Calculated properties

formula & symmetry & theory & refractive index extrapolated to infinite wavelength & high-frequency dielectric constant & 589 nm refractive index & optical anisotropy Δn in the long-wavelength limit & double refraction for 589 nm light & Abbe number \\
\hline
(NH4)2Cd3(SO4)3(OH)2·2H2O & Cmc21 & r²SCAN+rVV10 shifted to the HSE06 gap & 1.62 & 2.62 & 1.63 & 0.010 & 0.011 & 69 \\